| Formula | Case | Theory | Remark | Result |
|---|---|---|---|---|
| gas-phase reaction HfF4(NMe3) → HfF4 + NMe3 | - | CCSD(T)//PBE0-D3(BJ) | not checked against measurements | bond dissociation energy at 298 K (as an enthalpy) 121.2 kJ/mol |
| gas-phase reaction Ru(Me-amd)2(CO)2 → Ru(Me-amd)(CO)2 + Me-amd | Me-amd: N,N'-dimethylacetamidinato | ωB97M(2)//PBE0-D3(BJ) | not checked against measurements | bond dissociation energy at 298 K (as an enthalpy) 330.3 kJ/mol |
| gas-phase reaction GaCl2(OCH2CF3) → GaCl2 + OCH2CF3 | - | r2SCAN-D4//PBE0-D3(BJ) | not checked against measurements | bond dissociation energy at 298 K (as an enthalpy) 343.9 kJ/mol |
| the gas-phase reaction CuCl(vtms) → CuCl + SiMe3(vinyl) | vtms: vinyltrimethylsilane | ωB97M-V//PBE0-D3(BJ) | this method missed its lab check; unsure, as CCSD(T) disagrees | bond dissociation energy at 298 K (as an enthalpy) 165.4 kJ/mol; reaction Gibbs free energy at 298 K and 1 bar 119 kJ/mol; reaction Gibbs free energy at 500 K and 1 bar 86 kJ/mol; reaction Gibbs free energy at 700 K and 1 bar 54 kJ/mol |
| gas-phase reaction SnMeCl3 → SnCl3 + Me | - | PBE0-D3(BJ) | - | bond dissociation energy at 298 K (as an enthalpy) 275.5 kJ/mol; molar reaction entropy Δ_rS_m at 298 K and 1 bar 156 J/(mol K) |
| gas-phase reaction CuCp(C2Me2) → CuCp + butyne | C2Me2: 2-butyne, butyne: 2-butyne | ωB97M-V//PBE0-D3(BJ) | this method missed its lab check; unsure, as CCSD(T) disagrees | bond dissociation energy at 298 K (as an enthalpy) 152.1 kJ/mol; reaction Gibbs free energy at 298 K and 1 bar 113 kJ/mol; reaction Gibbs free energy at 500 K and 1 bar 84 kJ/mol; reaction Gibbs free energy at 700 K and 1 bar 56 kJ/mol |
| gas-phase reaction Al(SiH3)Cl2 → AlCl2 + SiH3 | - | CCSD(T)//PBE0-D3(BJ) | not checked against measurements | bond dissociation energy at 298 K (as an enthalpy) 294.9 kJ/mol |
| the gas-phase reaction AsFCl2 → AsCl2 + F | - | r2SCAN-D4//PBE0-D3(BJ) | - | bond dissociation energy at 298 K (as an enthalpy) 439.1 kJ/mol |
| the gas-phase reaction Ga(SiH3)Cl2 → GaCl2 + SiH3 | - | CCSD(T)//PBE0-D3(BJ) | not checked against measurements | bond dissociation energy at 298 K (as an enthalpy) 291.0 kJ/mol |
| gas-phase reaction GeMe3Br → GeMe3 + Br | - | CCSD(T)//PBE0-D3(BJ) | - | bond dissociation energy at 298 K (as an enthalpy) 378.1 kJ/mol |
| gas-phase reaction ZnCl(hfac) → ZnCl + hfac | hfac: hexafluoroacetylacetonato | PBE0-D3(BJ) | not checked against measurements | bond dissociation energy at 298 K (as an enthalpy) 404.2 kJ/mol; molar reaction entropy Δ_rS_m at 298 K and 1 bar 191 J/(mol K) |
| gas-phase reaction CuCl(NCMe) → CuCl + MeCN | NCMe: acetonitrile | ωB97M(2)//PBE0-D3(BJ) | this method missed its lab check | bond dissociation energy at 298 K (as an enthalpy) 191.6 kJ/mol |
| the gas-phase reaction GaH3(py) → GaH3 + pyridine | py: pyridine | ωB97M-V//PBE0-D3(BJ) | this method missed its lab check | bond dissociation energy at 298 K (as an enthalpy) 91.3 kJ/mol; reaction Gibbs free energy at 298 K and 1 bar 52 kJ/mol; reaction Gibbs free energy at 500 K and 1 bar 24 kJ/mol; reaction Gibbs free energy at 700 K and 1 bar -3 kJ/mol |
| gas-phase reaction Ga(NMe2)2 → Ga(NMe2) + NMe2 | - | PBE0-D3(BJ) | not checked against measurements | bond dissociation energy at 298 K (as an enthalpy) 100.9 kJ/mol; molar reaction entropy Δ_rS_m at 298 K and 1 bar 167 J/(mol K) |
| gas-phase reaction NbCl5(SMe2) → NbCl5 + Me2S | - | r2SCAN-D4//PBE0-D3(BJ) | not checked against measurements | bond dissociation energy at 298 K (as an enthalpy) 80.6 kJ/mol |
| gas-phase reaction AsMe2(NEtMe) → AsMe2 + NEtMe | - | PBE0-D3(BJ) | not checked against measurements | bond dissociation energy at 298 K (as an enthalpy) 224.8 kJ/mol; molar reaction entropy Δ_rS_m at 298 K and 1 bar 195 J/(mol K) |
| gas-phase reaction SnF3Cl → SnF2Cl + F | - | ωB97M(2)//PBE0-D3(BJ) | - | bond dissociation energy at 298 K (as an enthalpy) 451.4 kJ/mol |
| gas-phase reaction Ru(allyl)2(cod) → Ru(allyl)2 + cod | cod: 1,5-cyclooctadiene | PBE0-D3(BJ) | not checked against measurements; a ground state's spin is unsure | bond dissociation energy at 298 K (as an enthalpy) 232.5 kJ/mol; molar reaction entropy Δ_rS_m at 298 K and 1 bar 236 J/(mol K) |
| gas-phase reaction TeCl(NHMe) → TeCl + NHMe | - | CCSD(T)//PBE0-D3(BJ) | not checked against measurements; spin-orbit coupling is treated only roughly | bond dissociation energy at 298 K (as an enthalpy) 217.0 kJ/mol |
| gas-phase reaction ScCp2(NiPr2) → ScCp2 + NiPr2 | - | CCSD(T)//PBE0-D3(BJ) | not checked against measurements | bond dissociation energy at 298 K (as an enthalpy) 320.6 kJ/mol |
| gas-phase reaction ZnCl(OMe) → ZnCl + OMe | - | PBE0-D3(BJ) | not checked against measurements | bond dissociation energy at 298 K (as an enthalpy) 316.1 kJ/mol; molar reaction entropy Δ_rS_m at 298 K and 1 bar 149 J/(mol K) |
| gas-phase reaction NbF5 → NbF4 + F | - | r2SCAN-D4//PBE0-D3(BJ) | not checked against measurements | bond dissociation energy at 298 K (as an enthalpy) 535.6 kJ/mol |
| gas-phase reaction BMe2(nPr) → BMe2 + nPr | - | CCSD(T)//PBE0-D3(BJ) | not checked against measurements | bond dissociation energy at 298 K (as an enthalpy) 418.5 kJ/mol |
| gas-phase reaction CoCp(CO)(NMe3) → CoCp(NMe3) + CO | - | CCSD(T)//PBE0-D3(BJ) | a ground state's spin is unsure | bond dissociation energy at 298 K (as an enthalpy) 114.8 kJ/mol |
| gas-phase reaction SnF2(OH)2 → SnF(OH)2 + F | - | CCSD(T)//PBE0-D3(BJ) | - | bond dissociation energy at 298 K (as an enthalpy) 466.4 kJ/mol |
| gas-phase reaction Nb(iPr)Cl4 → NbCl4 + iPr | - | ωB97M-V//PBE0-D3(BJ) | not checked against measurements | bond dissociation energy at 298 K (as an enthalpy) 131.4 kJ/mol; reaction Gibbs free energy at 298 K and 1 bar 75 kJ/mol; reaction Gibbs free energy at 500 K and 1 bar 36 kJ/mol; reaction Gibbs free energy at 700 K and 1 bar -1 kJ/mol |
| gas-phase reaction Y(NHMe)3 → Y(NHMe)2 + NHMe | - | ωB97M(2)//PBE0-D3(BJ) | not checked against measurements | bond dissociation energy at 298 K (as an enthalpy) 362.5 kJ/mol |
| gas-phase reaction Ge(OH)3 → Ge(OH)2 + OH | - | PBE0-D3(BJ) | not checked against measurements | bond dissociation energy at 298 K (as an enthalpy) 204.0 kJ/mol; molar reaction entropy Δ_rS_m at 298 K and 1 bar 126 J/(mol K) |
| gas-phase reaction VOBr3 → VOBr2 + Br | - | r2SCAN-D4//PBE0-D3(BJ) | - | bond dissociation energy at 298 K (as an enthalpy) 295.2 kJ/mol |
| gas-phase reaction Si(allyl)Cl3 → SiCl3 + allyl | - | ωB97M-V//PBE0-D3(BJ) | not checked against measurements | bond dissociation energy at 298 K (as an enthalpy) 328.2 kJ/mol; reaction Gibbs free energy at 298 K and 1 bar 278 kJ/mol; reaction Gibbs free energy at 500 K and 1 bar 241 kJ/mol; reaction Gibbs free energy at 700 K and 1 bar 205 kJ/mol |
| gas-phase reaction VO(NEtMe)3 → VO(NEtMe)2 + NEtMe | - | PBE0-D3(BJ) | not checked against measurements | bond dissociation energy at 298 K (as an enthalpy) 268.2 kJ/mol; molar reaction entropy Δ_rS_m at 298 K and 1 bar 218 J/(mol K) |
| gas-phase reaction SiF3(NEtMe) → SiF2(NEtMe) + F | - | PBE0-D3(BJ) | - | bond dissociation energy at 298 K (as an enthalpy) 650.8 kJ/mol; molar reaction entropy Δ_rS_m at 298 K and 1 bar 147 J/(mol K) |